We ran N12 on the (10-10) trigonal Rh$_{2}$Ga$_{2}$Ge surface [P-3m1] (7.2 Å thick film) and found that its theoretical band-gap energy is 0.00 eV.

When rhombohedral Zr$_{4}$CuC$_{2}$N [R-3m] is calculated with PBEsol, the near-Fermi-level density of states (DOS, window half-width ≈ 0.2 eV) is 0.600 states/eV per atom, the polycrystalline shear modulus in the Voigt-Reuss-Hill approximation is 107.9 GPa, the aggregate Young's modulus Y (VRH) is 271.3 GPa, the C$_{11}$ is 363.5 GPa, the C$_{12}$ is 89.75 GPa and the C$_{13}$ is 133.6 GPa.

When tetragonal K$_{2}$LiAg$_{3}$V$_{2}$O$_{8}$ [P-4] is calculated with LAK (remark: doubtful), the harmonic mean of the directional hole effective masses is 1.881 m_e.

When tungsten incorporated on the gallium sublattice (W$_{\mathrm{Ga}}$) (site 2 of 2) in monoclinic CaGa$_{4}$O$_{7}$ [C2/c] (1/8 substitution) is calculated with r2SCAN, the theoretical largest gap near E$_{F}$ is 2.636 eV and the theoretical energy gap between occupied and unoccupied states is 0.507 eV.

We ran rev-vdW-DF2 on rhombohedral ordered Sn$_{0.5}$Si$_{1.5}$S$_{3}$ [R3] (remark: doubtful: the cell and its end members may not have kept one structure) and found that its Si$_{2}$S$_{3}$–Sn$_{2}$S$_{3}$ mixing energy (R-3 endmembers as reference) is -67.67 meV atom⁻¹.

We ran PBEsol on the (010) monoclinic V$_{2}$Se$_{3}$ surface [Cm] (10.3 Å thick film) and found that its magnetic moment per atom is 0.20 μ_B/atom.

When Se substituting for Te (4-fold site) in PdTe4 [Pmna] (1 in 32) is calculated with LDA, the near-Fermi-level density of states (DOS, window half-width ≈ 0.4 eV) is 0.513 states/eV per atom.

When the (110) cubic ScRhCuAl surface [F-43m] (6.5 Å thick film) is calculated with SG4 (remark: doubtful: it includes the strain energy of another functional's geometry), the surface energy γ is 1.60 J m-2.

When the (11-20) rhombohedral Cd$_{3}$Hg$_{2}$STe$_{4}$ surface [R3m] (4.5 Å thick film) is calculated with HSE06, the theoretical lowest direct bandgap is 2.455 eV.

We ran HSE06+D3(BJ) on a free-standing 2D crystal of PuBr3-type NdBr$_{3}$ (thickness 1 layer) and found that its theoretical band-gap energy is 2.77 eV.

When tetragonal KAuTe$_{2}$ [P4/mbm] is calculated with SCAN+rVV10 (remark: doubtful: it includes the strain energy of another functional's geometry), the ΔH$_{f}$ is -0.62 eV per atom.

When the (110) surface of IrNi5Zn4 [P4/mmm] (5.6 Å film) is calculated with PBEsol, the E$_{vac}$ − E$_{F}$ is 4.80 eV.

When the (10-10) surface of Na3Sr3Sb2Bi [P-62m] (14.2 Å film) is calculated with HSE06, the surface energy γ is 0.62 J m-2.

When a neutral gallium antisite on the arsenic site (Ga$_{\mathrm{As}}$) in orthorhombic In$_{3}$GaP$_{3}$As [Amm2] (32-atom supercell, elemental reference states) is calculated with rev-vdW-DF2 (remark: doubtful: it includes the strain energy of another functional's geometry), the E$_{form}$ is 1.76 eV.

We ran LDA on silicon incorporated on the tin sublattice (Si$_{\mathrm{Sn}}$) (next to 3 Au and 1 Sb) in orthorhombic Au$_{2}$Sn$_{2}$Sb [Cmc2$_{1}$] (1/12 substitution) and found that its near-Fermi-level density of states (DOS, window half-width ≈ 0.4 eV) is 0.401 states/eV per atom.

When the (010) surface of Hf2TaMoSi2 [Pmc21] (16.5 Å film) is calculated with HSE06, the theoretical band-gap energy is 0.00 eV.